{"compound": "Al4N3P", "space_group": "P3m1, no. 156", "system": "on the lattice of Ga4N3P", "method": "HSE06", "density of states within about 0.2 eV of the Fermi level [states/eV per atom]": 0.024}